DFT results

AMSET without the carriers' screening of phonons (r²SCAN's bands fitted to HSE06's, with spin-orbit coupling) predicts that tetragonal CdZnSb3As (P41, no. 76) has an AMSET thermopower at n = 10¹⁹ cm⁻³ and T = 600 K of -154 uV/K, a Fröhlich scattering rate for electrons in the pristine material at 600 K of 12.5 per ps and a relative contribution of polar optical phonons to electron scattering in the pure crystal at 600 K of 93 %.

HSE06 predicts that tetragonal aluminum orthotantalate (I41/a, no. 88) has a calculated smallest direct band-gap energy Eg,dir of 5.33 eV and a calculated band gap including spin-orbit coupling of 5.27 eV.

r²SCAN+U gives Mo4O11F (Pc) a crystallographic density Dx of 4.45 g/cc and an energy relative to competing phases of 4 meV atom⁻¹.

RPBE against the same mixture relaxed again gives tetragonal Li2AuTaTe4 (P-42m, no. 111) (compare: mixture) a RPBE energy relative to the mixture of competing phases of -13 meV atom⁻¹.

r²SCAN+rVV10 gives the (010) surface of YIn11N12 (Pmc21) a surface energy σ of 1.60 J/m².

r²SCAN gives hexagonal AgTiS2 (P63/mmc, no. 194) a bulk modulus K of 78 GPa.

r²SCAN predicts that L12 Mn3Sb (Pm-3m, no. 221) has a calculated band gap Eg of 0.00 eV.

r²SCAN, from the Fermi surface gives tetragonal MgRu (P4/mmm, no. 123) an average plasma frequency of 5.93 eV.